* V_O filled by one H in amorphous Ga-Zn-O, Ga:Zn = 1:1, q = 0, H–Ga = 1.55 Å, nearest O at 2.54 Å from H: DFT-r2SCAN (remark: a learned potential made the glass) Bader atomic charge of H -0.35 e
* V_O filled by one H in amorphous Ga-Zn-O, Ga:Zn = 1:2, Zn–H–Zn bridge in charge state 0, bonds of 1.64 and 1.82 Å, min. H···O separation 2.62 Å: DFT-r2SCAN (remark: a learned potential made the glass) Bader atomic charge of H -0.37 e
* titanium trialuminide [I4/mmm, no. 139], H_i migration, at the highest-energy saddle point for 3D diffusion, H coordinated by 3 Al: DFT-r2SCAN q_Bader(H) -1.07 e, hydrogen atomic volume V from Bader partitioning 7.5 Å^3
* indium arsenide [F-43m, no. 216], H interstitial at the (111) intrinsic stacking fault, defect charge of +1: r2SCAN (VASP) Bader charge on H at the most stable fault site -0.3 e, minimum H–As separation for the most stable site within the fault 1.532 Å, hydrogen Bader net charge away from the fault (bulk-like site) -0.3 e, shortest nearest-neighbour distance d(H–As) at a site remote from the fault 1.531 Å
* dinickel silicide [Pnma, no. 62], one H atom captured by the Si monovacancy, H adjacent to 5 Ni: DFT-r2SCAN q_Bader(H) -0.19 e, hydrogen atomic volume V from Bader partitioning 3.6 Å^3
* interstitial hydrogen in amorphous indium gallium zinc oxide (In:Ga:Zn = 1:1:2), q = 0, H–Zn = 1.76 Å, nearest O at 2.31 Å from H: DFT-r2SCAN (remark: a learned potential made the glass) Bader atomic charge of H -0.15 e
* V_O filled by one H in amorphous In-Ga-O, In:Ga = 2:1, In–H–In bridge in charge state 0, bonds of 1.88 and 1.93 Å, min. H···O separation 2.80 Å: DFT-r2SCAN (remark: a learned potential made the glass) Bader atomic charge of H -0.45 e
* hydrogen substituting for oxygen (H_O) in a-InGaZnO4 at a low density of 4.75 g/cm³, q = 0, d(H–Ga) = 1.59 Å, d(H–In) = 2.25 Å, d_min(H···O) = 2.66 Å: DFT-r2SCAN (remark: a learned potential made the glass) Bader atomic charge of H -0.45 e